NiRhIr (Imm2); DFT (r2SCAN); elastic constant C11 507 GPa; elastic constant C12 224 GPa; elastic constant C13 161 GPa; elastic constant C22 420 GPa; elastic constant C23 226 GPa; elastic constant C33 523 GPa